First-principles data

## ordered Hg0.2Cd0.8O (I4/m)
r²SCAN results
total magnetic moment per atom: 0.0 μB per atom

## Ag6Cu3Eu2In8 (R-3m)
r2SCAN, quasi-harmonic to first order results
r²SCAN orientation-averaged coefficient of linear thermal expansion at 300 K: 21.3 ppm/K
thermodynamic Gruneisen parameter γth at T = 300 K from the r2SCAN meta-GGA: 2.34
(∂P/∂T)_V at 300 K (r2SCAN): 4.70 MPa/K

## ordered Cu2Cd0.5Zn0.5O4 (I-4)
r²SCAN results
total magnetic moment per atom: 0.0 μB per atom

## B2TaW (Pmc2_1)
r²SCAN results
formation enthalpy: -0.6 eV per atom

## BeHg3S4 (I-42m)
r²SCAN results
low-frequency dielectric constant: 19

## C7MoSc5Tc (Amm2)
r²SCAN results
mass density: 4.82 g cm⁻³
cohesion energy: 6.68 eV per atom
N(EF): 0.247 per eV per atom

## O16Sn7Ti (Immm)
r2SCANh results
volume per atom: 12 Å³/atom

## Cu2O11Ta4 (C2/c), temperature: 300
HSE results
directionally averaged lattice thermal conductivity κL of the isotopically pure crystal at 300 K from the HSE06 phonon BTE: 2.56 W m⁻¹ K⁻¹
fraction of the scattering of heat-carrying phonons arising from four-phonon (4ph) processes in an HSE06 Boltzmann transport calculation at 300 K: 15.0 %
Λ50 at 300 K (phonon BTE, HSE06): 6.8 nm

## YAsO3 (P21/c)
r²SCAN results
elastic shear modulus: 54 GPa
elastic modulus: 136 GPa

## Al3Fe3Mn2 (C2/m)
r²SCAN results
mass density: 5.84 g cm⁻³
E_hull (compound itself excluded from the hull): 52 meV/atom
N(EF): 0.50 per eV per atom

## Bi3CdLi3Mg2Pt3 (I-4m2)
r²SCAN results
volume per atom: 19 Å³/atom

## C6Mo2NbTi3 (C2/m)
r²SCAN results
total magnetic moment per atom: 0.0 μB per atom

## In2Al3Sb5 (Cmc21)
r2SCAN+rVV10 results
volume per atom: 31 Å³/atom

## Cl3F12In2P3 (R3)
r2SCAN+rVV10 results
volume per atom: 20 Å³/atom

## Al2O10TiV2 (P2_1/m), temperature: 300
Boltzmann equation in r2SCAN+U results
r2SCAN+U BTE mode-averaged phonon linewidth normalized by frequency at 300 K: 1.31 %
wave-like tunneling fraction of the lattice thermal conductivity at 300 K from the Boltzmann transport equation with r2SCAN+U: 9.81 %

## GaAlP2 (Cm)
r²SCAN results
total magnetic moment per atom: 0.0 μB per atom

## Hf2O9V2 (C2/m)
r2SCAN+U results
total magnetic moment per atom: 0.0 μB per atom

## NdPrTe2 (P-3m1)
r2SCAN+rVV10, from the optical spectrum results
Drude plasma energy ħω_p: 3.36 eV

## Cu2Ge (P-62m)
r²SCAN results
formation enthalpy: 0.2 eV per atom

## CaGeSi4 (P-3m1)
r²SCAN results
remark: only rough, in a semimetal
principal plasma energy ratio ħω_p,mid/ħω_p,max: 1

## CuSiTeTh (P4/nmm)
r²SCAN results
formation enthalpy: -0.4 eV per atom

## B4LaW (Pbam)
r²SCAN results
mass density: 8.74 g cm⁻³
E_hull (compound itself excluded from the hull): 34 meV/atom
cohesion energy: 6.60 eV per atom

## Cs2GeO4Sr (I-4)
DD-r2SCANH with spin-orbit coupling results
DD-r²SCANH direct–fundamental gap difference Eg,dir − Eg: 0.00 eV

## ordered SrHf0.5Zr0.5SeS2 (P2_1/m)
r2SCANh results
volume per atom: 24 Å³/atom

## Cs2FSbSn (R3m)
r2SCAN+rVV10 results
mass density: 4.99 g cm⁻³
E_hull (compound itself excluded from the hull): 13 meV/atom
cohesion energy: 3.15 eV per atom

## Ca2AsSe (R-3m)
r²SCAN results
remark: the magnetic order is undecided
maximum atomic magnetic moment μ_max: 0.23 Bohr magnetons
magnetization: 0.04 T
magnitude of the spin polarization at the Fermi level: 0.00 %
min(E_non-FM) − EFM: 0.3 meV per magnetic atom

## Ti2N (R-3m)
r2SCAN+D3 results
mass density: 4.96 g cm⁻³
E_hull (compound itself excluded from the hull): 80 meV/atom
N(EF): 0.40 per eV per atom
lab value: Ti2N (P42/mnm): density = 4.913 g/cm³ (X-ray density)

## BaHgLi5Sb4Y(0001) surface (P3m1)
r²SCAN results
remark: may be polar
surface energy: 0.5 J/m2

## Ge2Li2Te3 (Cm)
r2SCANh results
calculated minimum direct band gap: 1.72 eV
mass density: 4.92 g cm⁻³

## AlC2N (R3m), temperature: 300, grain: 20
Boltzmann equation in r2SCAN results
direction-averaged lattice contribution to the thermal conductivity at 300 K from Boltzmann transport theory at the r2SCAN level: 121.74 W m⁻¹ K⁻¹
minimum over directions of the lattice thermal conductivity κl at 300 K from r2SCAN Boltzmann transport: 108.15 W m⁻¹ K⁻¹
κL anisotropy (max/min) at 300 K from the r²SCAN phonon BTE: 1.19
r2SCAN Boltzmann-equation mean phonon linewidth relative to frequency at 300 K: 0.36 %
r2SCAN BTE coherent share of κ_lat at 300 K: 0.17 %
r2SCAN orientationally averaged lattice thermal conductivity κ_lat for 20 nm grains at 300 K: 28.9 W m⁻¹ K⁻¹

## Ga2Se3 (P31)
HSE results
calculated energy band gap: 2.0 eV
lab value: Ga2Se3 (phase not stated): band gap = 1.9 eV

## O6TaTiV (Pc)
r2SCAN+U results
remark: the magnetic order is undecided
total magnetic moment per atom: 0.2 μB per atom